InBPSb (space group P222₁) by optPBE-vdW (remark: doubtful: it relaxed to a cell whose proportions differ from the given one's by over 8%; without LO-TO splitting) => highest zone-center phonon frequency 714 cm-1
L12 Pd₃Sc (space group Pm3̄m) by HSE => formation energy -1.04 eV/atom
Sn₂Pb₂HgS₅ (tin lead mercury sulfide) (space group Cm) by r²SCAN => volume 25.1 Å³/atom
ordered KSn₂Se₀.₅S₃.₅ (space group P1) by r²SCAN (remark: doubtful) => hole mass (harmonic mean over directions) 2.607 m_e
InGa6N4As3 (space group R3m), +1% biaxial strain in the (0001) plane by MACE-MPA-0 (machine-learned potential) => energy relative to the unstrained cell 1.451 meV/atom, mean in-plane stress, positive in tension 1.364 GPa
Ba2MnB2O6 (space group C2/m), no spin by GGA-PBEsol => volume 11.8 Å³/atom
Ru7Ni (space group Fm-3m) by GGA-PBEsol => shear modulus (Hill average) 192.5 GPa, Young's modulus (Hill average) 483.2 GPa, elastic constant C11 521.2 GPa, elastic constant C12 232.5 GPa, elastic constant C44 233.4 GPa, Poisson's ratio (Hill average) 0.255
NiCo6Al (space group P4/mmm) by GGA-PBEsol => density of states within about 0.2 eV of the Fermi level 1.365 states/eV per atom, spin polarisation near the Fermi level -68.15 %, shear modulus (Hill average) 84.81 GPa, Young's modulus (Hill average) 225.1 GPa, elastic constant C11 276.4 GPa, elastic constant C12 196.6 GPa
Rb2MgMnF6 (space group P4/mmm) by PBEsol+SOC (remark: not the ground state) => largest spin moment on one atom 4.558 μB, largest orbital moment on one atom, in size 0.000 μB
zeta phase Zn₁₃Fe by HSE => formation energy 0.08 eV/atom
Ti-Ag compound Ti₂Ag (space group I4/mmm) by MN12-L => density of states within about 0.2 eV of the Fermi level 0.594 states/eV per atom, mean Fermi velocity 3.684 10⁵ m/s
Sc-Pd-Ni compound ScPd₂Ni (space group P4/mmm), spin-polarized, FM by GGA-PBEsol => volume 14.4 Å³/atom
Mn₂N (manganese nitride) (space group P3̄1m), collinear up-up-down state by HSE => net magnetic moment 0.64 μB/atom
Pt2Si (space group I4/mmm), +1.2% biaxial strain in the (100) plane by HSE => calculated band gap 0.00 eV
Ta3PdNi2 (space group P4/mmm) by MACE-MPA-0 (machine-learned potential) (remark: without LO-TO splitting) => highest zone-center phonon frequency 183 cm-1
GeP₂ (space group Pa3̄) by GGA-PBEsol => reflectance at 589 nm 52.70 %, refractive index at 589 nm 3.960, extinction coefficient at 589 nm 2.981, refractive index at 193 nm 1.092, extinction coefficient at 193 nm 3.007
FeCoPt (space group P63/mmc), at 6 GPa by LDA => volume 11.8 Å³/atom
MnCd₃S₃Se (space group Amm2) by LDA => calculated band gap 0.28 eV
CoCuO₄ (cobalt copper oxide) (space group I4₁md), P = 12 GPa by HSE03 => calculated band gap 0.00 eV
FeBi3O7 (space group C2221) by r²SCAN (remark: not the ground state) => calculated band gap 0.00 eV
NbPt2Al3 (space group P4/mmm) by LDA => density of states within about 0.2 eV of the Fermi level 0.426 states/eV per atom
ZnPb₂S₂Se (space group Cmc2₁), cell parameters taken from Cd₂ZnS₂Se by GGA-PBEsol (remark: doubtful) => mean electron effective mass 0.29 m_e
ScIn₃C₃ (scandium indium carbide) (space group P6₃/mmc) by GGA-PBEsol => bulk modulus 125 GPa
SiTe (space group C2), ε_[100] = +1%, uniaxial by rVV10 => energy relative to the unstrained cell 0.185 meV/atom, uniaxial stress, positive in tension 0.166 GPa